Within GGA-PBEsol, Ti transport along the coincidence interface of Cu(111) with β-Si$_3$N$_4$(0001) (near-coincidence 9:1 cell, rotated through 0°, Si$_3$N$_4$ layer under -0.3% and -0.3% in-plane strain) (remark: the same calculation in r2SCAN missed its lab check; an idealized interface; may depend on the cell's width) is found to have an energy barrier for Ti interstitial or interstitialcy migration along [$\bar{1}$01] of 1.61 eV and an energy barrier for Ti interstitial or interstitialcy migration along [1$\bar{2}$1] of 1.61 eV.